| compound | space group | case | theory | volume per atom [Å³ per atom] |
|---|---|---|---|---|
| MgCd7Be8O16 | I-4 | - | r²SCANh | 10.1 |
| magnesium tin nitride | #33 | - | HSE06 | 13.8 |
| TiSn5O12 | #65 | - | r2SCAN | 11.8 |
| V6IrSi | #200 | - | r2SCAN | 13.1 |
| Ag2AlBS4 | #82 | - | r2SCAN | 18.6 |
| Nb2Cr2C3 | #166 | NSP calculation | r²SCAN+rVV10 | 10.7 |
| Sc2Mo4Al3C3 | #63 | - | r2SCAN | 14.2 |
| delta′-LiAl3 | - | - | r2SCAN | 16.0 |
| Mg2Ni2Ta2O9 | #165 | - | r²SCAN+U+rVV10 | 10.6 |
| PdZr7Ge8O32 | #5 | - | r2SCAN | 10.5 |
| silver tin diselenide | #166 | - | r²SCAN+rVV10 | 22.7 |
| Sr2Pd3In | #166 | - | r2SCAN | 21.9 |
| Li3AuNb8O22 | #1 | - | r²SCANh | 12.2 |
| ordered Hf0.375Zr0.625N | #166 | - | r2SCAN | 11.9 |
| Cd4BeTe5 | I-4 | - | r²SCAN+rVV10 | 31.7 |
| MgAs2O6 | #162 | - | r²SCAN+rVV10 | 9.9 |